First-principles data

r²SCAN+rVV10 predicts that the Zr<sub>Hf</sub> defect in HfMgPd<sub>2</sub> (Fm-3m, cubic) (site fraction 1/8) has an energy of substitution of 0.03 eV.